Simulation summary

silver indium hafnium sulfide (AgInHfS4) (Imma) / r²SCAN+SOC (remark: The undoped crystal's own electrons and holes change the coefficient by 10 μV/K or more up to 10¹⁸ per cm³ at 900 K, and the second set's often at heavier doping and lower temperature too. Those values hang on the gap, and on giving electrons and holes the same relaxation time. r2SCAN usually makes a gap too narrow. HSE06 gives these bands a gap of 1.55 eV) / intrinsic carrier concentration at 600 K: 3.9e+15 cm^-3 / intrinsic carrier concentration at 900 K: 2.4e+17 cm^-3
AgTeO3 (P21/m) / r²SCAN+SOC / intrinsic carrier concentration at 900 K: 1.6e+16 cm^-3
barium magnesium tin antimonide (BaMgSnSb2) (Cmc21) / HSE06+SOC / intrinsic carrier concentration at room temperature: 2e+20 cm^-3 / intrinsic carrier concentration at 600 K: 2.1e+20 cm^-3 / intrinsic carrier concentration at 900 K: 2.4e+20 cm^-3
germanium triphosphide (R-3m) / r²SCAN+SOC (remark: The undoped crystal's own electrons and holes change the coefficient by 10 μV/K or more up to 10²¹ per cm³ at 300 K, up to 10²¹ at 600 K and up to 10²¹ at 900 K, and the second set's often at heavier doping and lower temperature too. Those values hang on the overlap, and on giving electrons and holes the same relaxation time. r2SCAN can close a real gap. HSE06 gives these bands no gap) / intrinsic carrier concentration at room temperature: 3.4e+21 cm^-3 / intrinsic carrier concentration at 600 K: 3.4e+21 cm^-3 / intrinsic carrier concentration at 900 K: 3.4e+21 cm^-3
strontium gold arsenide (Sr2AuAs) (Fm-3m) / HSE06+SOC / intrinsic carrier concentration at 600 K: 6.5e+16 cm^-3 / intrinsic carrier concentration at 900 K: 1.5e+18 cm^-3
Bi2Ge3S6 (R3m) / r²SCAN+SOC (remark: The undoped crystal's own electrons and holes change the coefficient by 10 μV/K or more up to 10²¹ per cm³ at 300 K, up to 10²¹ at 600 K and up to 10²¹ at 900 K, and the second set's often at heavier doping and lower temperature too. Those values, of which some even have their sign reversed, hang on the overlap, and on giving electrons and holes the same relaxation time. r2SCAN can close a real gap. HSE06 gives these bands no gap) / intrinsic carrier concentration at room temperature: 6.3e+20 cm^-3 / intrinsic carrier concentration at 600 K: 6.6e+20 cm^-3 / intrinsic carrier concentration at 900 K: 7.1e+20 cm^-3
Ag2ZnSiTe4 (I-4) / r²SCAN+SOC (remark: The undoped crystal's own electrons and holes change the coefficient by 10 μV/K or more up to 10¹⁸ per cm³ at 900 K, and the second set's often at heavier doping and lower temperature too. Those values hang on the gap, and on giving electrons and holes the same relaxation time. r2SCAN usually makes a gap too narrow. HSE06 gives these bands a gap of 1.38 eV) / intrinsic carrier concentration at 600 K: 1.6e+15 cm^-3 / intrinsic carrier concentration at 900 K: 1.1e+17 cm^-3
defect chalcopyrite CdIn2Te4 (I-4) / r²SCAN+SOC / intrinsic carrier concentration at 600 K: 2.8e+14 cm^-3 / intrinsic carrier concentration at 900 K: 2.7e+16 cm^-3